Computed values

compound & case & functional & remark & O-H bond distance [angstrom] & O-Si bond distance [angstrom] & interatomic distance of the O-Mo bond (substrate to adsorbate) [angstrom] & H-bond distance between its own H and the accepting O atom [angstrom] \\
\hline
silanol-terminated SiO2 (α-cristobalite, (101) face) with 4.9 single ≡Si–OH sites per nm² & surface O atom (bonded to H and Si, and to Mo of the adsorbate; donating an H bond to O; 0.3 Å below the adsorbate-free surface's top heavy atom) beside the adsorbed product of the step Mo(CO)6 → Mo(CO)5* + CO, θ = 0.61 nm⁻² & r2SCAN+rVV10 & the product may have lower forms & 0.98 & 1.65 & 2.33 & 2.07 \\